Formula, Case, Functional, avg. d(Zn–N_ring) [angstrom], Mean zinc–oxygen distance for inner-sphere water ligands [angstrom], Number of hydrogen bonds donated to outer-sphere water molecules, Number of H-bonds accepted by the solute from the outer waters
[Zn(C3H3NS)(H2O)5]²⁺ in aqueous solution, "octahedral, singlet, ligand bound by 1 ring N; ligand, in any protonation state: thiazole", B3LYP-D4/C-PCM with 12 explicit outer waters, 2.116, 2.161, 10, 4